Calculated properties

We ran DFT-HSE06 on a neutral indium vacancy (site 4 of 6) in As1 In3 N2 (Cm) (36-atom host supercell) and found that its electronic density of states near the Fermi level (within about 0.4 eV) is 0.193 states/eV per atom.
When LiBaAlF6 (P312) is calculated with PET-MAD-S 1.6 (machine-learned potential) (remark: without LO-TO splitting), the highest-frequency Γ mode without LO–TO splitting is 584 cm^-1.
We ran DFT-PBEsol on the (11-20) surface of Cd4S3Te (R3m) (10.6 Å film) and found that its EA is 4.3 eV.
We ran DFT-HSE06 on a (110)-oriented Sr3 Y1 Zn4 surface (P4/mmm) (thickness t = 13.2 Å) and found that its computed E_gap is 0.0 eV.
We ran SCAN+rVV10 on a (010)-oriented Hf1 Nb2 Sn1 surface (P2₁/m) (thickness t = 3.6 Å) (remark: doubtful: it includes the strain energy of another functional's geometry) and found that its surface formation energy is 2.2 J/m2.
We ran DFT-PBEsol on a (112̄0)-oriented Co3 Ni1 Pt3 surface (R3m) (thickness t = 5.3 Å) and found that its surface formation energy is 2.4 J/m2.
When a (110) film of Ba2SrZn (about 8 Å thick, with Rb for the outermost Ba) is calculated with DFT-PBEsol, the E_vac − E_F is 2.2 eV.
When nitrogen on the oxygen site in O2 Pd1 Ra1 (Cmcm) (on 1 of 16 sublattice sites) is calculated with r2SCAN+D3(BJ), the total spin magnetic moment of the cell is 1 μB and the maximum site-projected spin moment is 0.555 μB.
When a neutral gold vacancy (site 3 of 3) in Ag1 Au5 (P4/mmm) (in the silver-rich limit, using a cell of 24 atoms) is calculated with DFT-r2SCAN, the formation enthalpy is 0.6 eV.
We ran HISS on a (100)-oriented CdC₄N₂H₄Cl₂ surface (C2/m) (thickness t = 5.8 Å) and found that its ionization energy is 7.6 eV.
When Ge1 O8 Pt2 Sn1 (Immm) is calculated with DFT-r2SCAN, the mean nearest-neighbour (NN) distance of germanium for a coordination number of 6 is 1.922 Å.
When chlorine on the sulfur site (site 2 of 3) in S3 Se1 V1 W1 (Imm2) (on 1 of 12 sublattice sites) is calculated with DFT-r2SCAN, the electronic density of states near the Fermi level (within about 0.4 eV) is 0.179 states/eV per atom, the spin polarisation in the vicinity of the Fermi level is -51.41 %, the total spin magnetic moment of the cell is 2.908 μB and the maximum site-projected spin moment is 0.887 μB.
When a neutral hafnium vacancy (15-fold site) in Hf2 Ru1 Si2 (C2/m) (30 atoms per supercell, pure elements as reference) is calculated with optB88-vdW (remark: doubtful: it includes the strain energy of another functional's geometry), the formation enthalpy is 3.7 eV.
When Co4 Ir3 Pt1 (P4mm) is calculated with PET-OMat-S (machine-learned potential) (remark: without LO-TO splitting), the highest-frequency Γ mode without LO–TO splitting is 249 cm^-1.
We ran DFT-r2SCAN on a neutral gallium vacancy in Bi1 Ga1 Mg2 O6 (R3) (40 atoms per supercell, pure elements as reference) and found that its formation enthalpy is 10.0 eV.
When CaGdLi2Pb2 (C2/m) is calculated with DFT-r2SCAN, the electronic density of states near the Fermi level (within about 0.4 eV) is 0.397 states/eV per atom, the spin polarisation in the vicinity of the Fermi level is -7.55 % and the maximum site-projected spin moment is 7.178 μB.